We ran r2SCAN on substitutional Cl on the Ru sublattice at the Σ7 (321)/[-111] STGB in CsCl-type RuAl (A = 1.00 nm² per solute) (remark: not checked against measurements) and found that its segregation energy from a substitutional site in bulk RuAl (negative if bound) (most stable site) is -1.64 eV.
We ran r2SCAN on P substituting for Al at the metastable form of the coincidence interface of RuAl(110) with O-terminated α-quartz SiO2(0001) (solute substitution for Al at a distance of 2.7 Å from the interface plane, one solute per 1.26 nm², 10:6 surface-cell coincidence, 0° rotation, strain on SiO₂ 1.1% and -1%) (remark: not checked against measurements; an idealized interface, with no sites tried inside the SiO2; the partner has distorted; the clean interface may be only metastable; may not be fully relaxed; the host has moments that may be an artifact; the interface was relaxed in a higher electronic state) and found that its segregation energy from a substitutional site in bulk RuAl (negative if bound) is -0.08 eV.
We ran r2SCAN on S substituting for Ru at the coincidence interface of RuAl(110) with N-terminated TiN(111) (substituting on the most open Ru site, one solute atom per 1.64 nm², matched at 13:21 surface cells, rotated by 11.3°, TiN strained by 1.7% and -1.2%) (remark: not checked against measurements; an idealized interface, with no sites tried inside the TiN) and found that its segregation energy from a substitutional site in bulk RuAl (negative if bound) is -0.09 eV.